{"formula": "LaTaO₄", "sg": "P4̄m2", "xc": "DFT (LDA)", "energy of formation [eV/atom]": -3.34}
{"formula": "Pd₃AlPb₂Cl₂", "sg": "Imm2", "xc": "DFT (LDA)", "remark": "doubtful: it includes the strain energy of another functional's geometry", "energy of formation [eV/atom]": -0.36}
{"formula": "SnPtS2Se2", "sg": "P-3m1", "xc": "DFT-PBE", "remark": "doubtful: it includes the strain energy of another functional's geometry", "energy of formation [eV/atom]": -0.33}
{"formula": "TaMoC₂", "sg": "C2/m", "xc": "MACE-MPA-0 (machine-learned potential)", "energy of formation [eV/atom]": -0.28}
{"formula": "NbTa₂C₃", "sg": "P3̄m1", "xc": "rSCAN", "remark": "doubtful: it includes the strain energy of another functional's geometry", "energy of formation [eV/atom]": -0.75}
{"formula": "Ta₂Cl", "sg": "C2/m", "xc": "PW91", "energy of formation [eV/atom]": -0.09}
{"formula": "Ta₃WTiC₅", "sg": "Imm2", "xc": "DFT-PBEsol", "energy of formation [eV/atom]": -0.59}
{"formula": "CuPt-ordered InAlP₂", "sg": "R3m", "xc": "DFT-PBEsol", "energy of formation [eV/atom]": -0.37}
{"formula": "Al₄P₂BiSb", "sg": "Pmm2", "xc": "DFT-PBEsol", "energy of formation [eV/atom]": -0.20}
{"formula": "PbZnSe₂", "sg": "P3m1", "xc": "DFT (LDA)", "energy of formation [eV/atom]": -0.42}
{"formula": "AlYSc₂O₆", "sg": "P4/mmm", "xc": "DFT-PBE", "energy of formation [eV/atom]": -2.39}
{"formula": "TiNbSe4", "sg": "Cmmm", "xc": "DFT-PBEsol", "energy of formation [eV/atom]": -0.84}
{"formula": "FeS", "sg": "P4/nmm", "xc": "rev-vdW-DF2", "energy of formation [eV/atom]": -0.62, "experimental value": "FeS (α, P-62c): formation enthalpy -100 kJ/mol (298 K)"}
{"formula": "Ag₃Zn₃CdSn", "sg": "Pmm2", "xc": "DFT-r2SCAN", "remark": "doubtful: it includes the strain energy of another functional's geometry", "energy of formation [eV/atom]": 0.08}
{"formula": "Ta₃VO₁₀", "sg": "Amm2", "xc": "DFT-r2SCAN", "energy of formation [eV/atom]": -2.85}
{"formula": "MgCdSSe", "sg": "R3m", "xc": "DFT-PBE", "remark": "doubtful: it includes the strain energy of another functional's geometry", "energy of formation [eV/atom]": -0.98}
{"formula": "LaIrSi₃", "sg": "I4mm", "xc": "DFT-PBE", "energy of formation [eV/atom]": -0.86}
{"formula": "Ba₄Se₃S₅", "sg": "P1", "xc": "DFT (LDA)", "energy of formation [eV/atom]": -1.53}
{"formula": "ZrSiC₂", "sg": "P3m1", "case": "P3m1 order with 38% unlike pairs", "xc": "DFT-PBE", "energy of formation [eV/atom]": -0.04}
{"formula": "ZnHgTe₂", "sg": "P3m1", "xc": "vdW-DF-cx", "energy of formation [eV/atom]": -0.18}
{"formula": "WB₂", "sg": "R3̄m", "xc": "DFT (LDA)", "remark": "doubtful: it includes the strain energy of another functional's geometry", "energy of formation [eV/atom]": -0.43}
{"formula": "Li₂BiNbO₆", "sg": "R3", "xc": "MACE-MPA-0 (machine-learned potential)", "energy of formation [eV/atom]": -1.98}
{"formula": "Mn₂PBr", "sg": "P6̄m2", "xc": "rev-vdW-DF2", "energy of formation [eV/atom]": 0.14}
{"formula": "Ni6Si2Ge", "sg": "P-6", "xc": "DFT-PBE", "remark": "doubtful: it includes the strain energy of another functional's geometry", "energy of formation [eV/atom]": -0.46}
{"formula": "TmMnCu₁₂", "sg": "Fm3̄c", "xc": "DFT-PBE", "energy of formation [eV/atom]": 0.00}
{"formula": "Cd₂AsI", "sg": "P3m1", "xc": "PBEsol+D3(BJ)", "remark": "doubtful: it includes the strain energy of another functional's geometry", "energy of formation [eV/atom]": -0.18}
{"formula": "Nb₃AlN₄", "sg": "P6̄m2", "xc": "PET-OMat-S (machine-learned potential)", "energy of formation [eV/atom]": -1.03}
{"formula": "Zr₄HfO₁₀", "sg": "R3̄m", "xc": "DFT-r2SCAN", "remark": "doubtful: it includes the strain energy of another functional's geometry", "energy of formation [eV/atom]": -3.70}
{"formula": "Ag₃SbO₃", "sg": "I4̄3m", "xc": "DFT-PBEsol", "remark": "doubtful", "energy of formation [eV/atom]": -0.46}
{"formula": "Chevrel-phase LiMo6Se8", "sg": "R-3", "xc": "revPBE", "remark": "doubtful: it includes the strain energy of another functional's geometry", "energy of formation [eV/atom]": -0.54}
{"formula": "Fe20Zn2AlC6", "sg": "Fm-3m", "xc": "DFT-PBE", "energy of formation [eV/atom]": 0.02}
{"formula": "PbSiC₂", "sg": "P3m1", "xc": "DFT-PBE", "energy of formation [eV/atom]": 0.84}